Calculated properties

With PET-OMAD-S (machine-learned potential), we obtain for Sr$_{3}$Au$_{6}$Zn$_{3}$AlGa$_{2}$ in F222 (-1% isotropic strain within the (010) plane) an average volume per atom of 20.8 Å^3/atom.